Within HSE06-D3(BJ)//r²SCAN+rVV10, the etch step (*O)2SiF2 + CH3F(g) → (*O)SiF3 + *OCH3 (CH3F breaking the Si-O back bond) on α-quartz SiO₂(0001) with 9.7 × 10¹⁴ F atoms/cm² (1.44 nm² cell) (remark: not checked against measurements) is found to have an adsorption energy before reaction (negative if bound) of -0.16 eV, a reaction energy (from the separated reactants to the product) of 0.54 eV and a reaction energy (from the separated reactants to the product, at the best site found) of 0.43 eV. Within r²SCAN+rVV10, the etch step CH3F(g) → CH3 (on 1 Si) + F (on 1 Si) (CH3F breaking its C-F bond) on bare Si(100)-p(2×2) buckled-dimer surface (1.18 nm² cell) (remark: not checked against measurements) is found to have an adsorption energy before reaction (negative if bound) of -0.49 eV and a reaction energy (from the separated reactants to the product) of -3.80 eV.